{"formula": "KVS2O8", "sg": "#12", "case": "neutral v_O (site 1 of 3), 36-atom cell, μi = μi(pure element)", "xc": "DFT-PBEsol", "defect formation enthalpy ΔHf [eV]": 2.9}
{"formula": "Sn5Ge5Si6", "sg": "#1", "case": "neutral V_Sn (site 3 of 5), 32-atom cell, μi = μi(pure element)", "xc": "PBEsol+D3(BJ)", "remark": "doubtful: it includes the strain energy of another functional's geometry", "defect formation enthalpy ΔHf [eV]": 1.7}
{"formula": "NiCuAl3", "sg": "#156", "case": "neutral V_Ni, 30-atom cell, μi = μi(pure element)", "xc": "vdW-DF-C09", "remark": "doubtful: it includes the strain energy of another functional's geometry", "defect formation enthalpy ΔHf [eV]": 2.1}
{"formula": "LaRhAsO", "sg": "#129", "case": "neutral V_La, 32-atom cell, μi = μi(pure element)", "xc": "PET-OMat-S (machine-learned potential)", "defect formation enthalpy ΔHf [eV]": 5.6}
{"formula": "FeCoNiAl", "sg": "#216", "case": "neutral Co_Al, 32-atom cell, μi = μi(pure element)", "xc": "DFT-PBEsol", "defect formation enthalpy ΔHf [eV]": 1.5}
{"formula": "LuScHfO5", "sg": "#36", "case": "neutral V_O (site 1 of 5), 32-atom cell, μi = μi(pure element)", "xc": "optPBE-vdW", "remark": "doubtful: it includes the strain energy of another functional's geometry", "defect formation enthalpy ΔHf [eV]": 6.8}
{"formula": "Pd6CuGa", "sg": "P4/mmm", "case": "neutral Cu-on-Pd antisite (site 1 of 2), 32-atom cell, from the pure elements", "xc": "DFT-r2SCAN", "defect formation enthalpy ΔHf [eV]": 0.0}
{"formula": "Ti5Ga2Sn", "sg": "Fmmm", "case": "neutral Ti vacancy (site 1 of 3), 32-atom cell, from the pure elements", "xc": "DFT-r2SCAN", "remark": "doubtful: it includes the strain energy of another functional's geometry", "defect formation enthalpy ΔHf [eV]": 2.1}
{"formula": "Ni7Ag2", "sg": "#162", "case": "neutral Ni_Ag, 27-atom supercell, Ni-rich conditions", "xc": "BEEF-vdW", "defect formation enthalpy ΔHf [eV]": 0.4}
{"formula": "Hf12Al3Sn", "sg": "P4/mmm", "case": "neutral Hf vacancy (site 1 of 5), 32-atom cell, from the pure elements", "xc": "r²SCAN+SOC", "remark": "doubtful: it includes the strain energy of another functional's geometry", "defect formation enthalpy ΔHf [eV]": 2.2}
{"formula": "LaPtGe2", "sg": "#11", "case": "neutral V_La, 32-atom cell, μi = μi(pure element)", "xc": "DFT-PBEsol", "remark": "doubtful", "defect formation enthalpy ΔHf [eV]": 4.6}
{"formula": "TaW3Mo2N6", "sg": "#156", "case": "neutral V_N (site 6 of 6), 48-atom cell, μi = μi(pure element)", "xc": "DFT-PBEsol", "defect formation enthalpy ΔHf [eV]": 1.6}
{"formula": "Nb6O", "sg": "C2/m", "case": "neutral O vacancy, 28-atom cell, Nb-rich", "xc": "DFT-PBEsol", "defect formation enthalpy ΔHf [eV]": 0.4}
{"formula": "In6AlP4As3", "sg": "Cm", "case": "neutral In vacancy (site 5 of 6), 42-atom cell, from the pure elements", "xc": "DFT-r2SCAN", "defect formation enthalpy ΔHf [eV]": 3.8}
{"formula": "Ca2Sc2Sb2P", "sg": "#139", "case": "neutral V_Sc, 35-atom cell, μi = μi(pure element)", "xc": "DFT-HSE06", "remark": "doubtful: it includes the strain energy of another functional's geometry", "defect formation enthalpy ΔHf [eV]": 0.5}
{"formula": "TaPd9Zn2", "sg": "#123", "case": "neutral Ta_Zn, 48-atom cell, μi = μi(pure element)", "xc": "DFT-PBEsol", "defect formation enthalpy ΔHf [eV]": -1.5}